Ni7Ru (Fm-3m)
functional: GGA-PBEsol
incompressibility: 236 GPa

hexagonal Nb3Ti2Si3 (P63/mcm, hexagonal)
functional: PET-OMAD-S (machine-learned potential)
incompressibility: 157 GPa

rhombohedral Cd6S4TeSe (R3, rhombohedral)
functional: Stillinger-Weber (force field)
incompressibility: 56 GPa

tetragonal WTa3 (P4/mmm, tetragonal)
functional: GGA-PBEsol
incompressibility: 234 GPa

alpha-quartz silica (P3221, trigonal)
functional: rigid-ion Morse (force field)
incompressibility: 38 GPa
lab value: bulk modulus = 37.7 GPa (α-quartz, 293 K, adiabatic, Hill average from single-crystal elastic constants, resonance)

rock-salt YS (Fm-3m)
functional: SevenNet-l3i5 (machine-learned potential)
incompressibility: 96 GPa
lab value: bulk modulus = 93 GPa

ZrCoGe2 (Pmc21)
functional: PET-OMat-S (machine-learned potential)
incompressibility: 116 GPa

tetragonal ordered Cs0.5Rb1.5HBr (I4/mmm, tetragonal)
functional: GGA-PBE
incompressibility: 11 GPa